Calculations on Cs2Ca2BiSb [P4/nmm] with r2SCAN+rVV10 yield a bulk modulus of 19 GPa.

With r²SCAN, we obtain for Ti12SiN16 [I-43m, No. 217] a bulk modulus of 261 GPa.

With r2SCAN+rVV10, we obtain for ErNb4Se8 [P-6m2, No. 187] a bulk modulus of 72 GPa.

Calculations on Cr3Fe [P4/mmm] with r²SCAN yield a bulk modulus of 121 GPa.